At the CHGNet 0.3.0 (machine-learned potential) level, CaAl2Si2-type BaCd2As2 in P-3m1, trigonal shows a bulk modulus of 33 GPa.

According to SevenNet-l3i5 (machine-learned potential), Ru4SiGe3 in R3 has a bulk modulus of 143 GPa.